DFT results

We ran r2SCAN+D3(BJ) on BiSbTe2S (P2/m) (remark: without LO-TO splitting) and found that its highest optical phonon frequency at Γ is 213 cm-1.
We ran TM on triclinic Cu4Zn2Si2Se5S3 (P1, #1) (remark: doubtful) and found that its directionally averaged hole effective mass (harmonic mean) is 0.549 m_0.
We ran DFT (r2SCAN) on monoclinic CdMgZnSSe2 (Cc, #9) (uniaxial [010] strain of -1.5%) and found that its distance from zinc to the furthest atom in its first coordination sphere is 2.472 angstrom and its ⟨ε⊥⟩ is 0.496 %.
We ran mBEEF on trigonal In2B4As3Bi3 (P3m1, #156) and found that its cell volume per atom is 21.8 Å³/atom.
When tetragonal BaPdSnSi2 (barium palladium tin silicide) (I4mm, #107) is calculated with DFT (PBEsol), the bulk elastic modulus is 80 GPa.
When orthorhombic In5P2Sb3 (Imm2, #44) is calculated with r2SCAN+D4, the enthalpy of formation is -0.25 eV atom⁻¹.
When AgAlTe2 (P3m1) is calculated with r2SCAN+D3(BJ) (remark: doubtful: the gap is so narrow that the bands may be inverted), the electron effective mass is 0.21 m_0.
We ran DFT (PBEsol) on cubic BeZn3S4 (beryllium zinc sulfide) (P-43m, #215) (uniaxial [001] strain of -0.8%) and found that its minimum optical phonon frequency ω_min at the Γ point (imaginary modes negative) is 95.91 cm-1, its mean clamped-ion dielectric constant is 5.890, its mean long-wavelength refractive index is 2.427 and its optical birefringence (extraordinary minus ordinary) is -0.009.
We ran PET-OMat-S (machine-learned potential) on cubic ZnPd3Cu4 intermetallic (Im-3m, #229) and found that its Γ-point frequency of the computational cell's topmost phonon branch is 238.2 cm-1.
When tetragonal ZnAlBS4 (I-4, #82) is calculated with LDA+U, the electron effective mass is 0.54 m_0.
When monoclinic KRbTl2O2 (potassium rubidium thallium oxide) (Cm, #8) ((010)-plane biaxial strain: -2.4%) is calculated with r2SCAN+D3(BJ), the calculated direct gap Eg,dir is 2.103 eV.
We ran MS2 on hexagonal Hf2SiN (P63/mmc, #194) and found that its mean density of states in a window of roughly ±0.2 eV centred on EF is 0.323 states/eV per atom.
When rock-salt GaN (Fm-3m, #225) ((111)-plane biaxial strain: -3%) is calculated with hybrid DFT (HSE06), the calculated band gap Eg is 2.17 eV. As measured, unstrained GaN (hexagonal) has a band gap of 3.4 eV (298 K, direct, approximate).
We ran rVV10 on orthorhombic GeNb3C3Sn (Pmm2, #25) (remark: without LO-TO splitting) and found that its highest optical phonon frequency at Γ is 628 cm-1.
When trigonal SnSi5 (tin silicide) (P3m1, #156) ((0001)-plane biaxial strain: +3%) is calculated with hybrid DFT (HSE06), the calculated band gap Eg is 0.78 eV.
We ran DFT (PBEsol) on monoclinic BaSrMgTeO6 (Cm, #8) and found that its calculated density is 6.098 g cm⁻³, its avg. NN distance rNN is 2.103 angstrom, its a is 9.813 angstrom, its unit cell dimension b is 5.667 angstrom, its c-axis lattice parameter is 5.676 angstrom and its ∠(a, c) of the conventional cell is 125.3 degrees.